Calculated properties

* Fe-doped monoclinic HfO$_2$ (P21/c) with Fe on 18.8% of cation sites and charge-compensating vacancies on 4.69% of O sites, 0 GPa, Hf$_{26}$Fe$_6$O$_{61}$ quasirandom supercell, single configuration: r2SCAN+rVV10 (remark: an electronic state is unsure) mean Born dynamical charge of Fe 3.59 e, mean Born dynamical charge of Hf 5.14 e, mean Born dynamical charge of O -2.54 e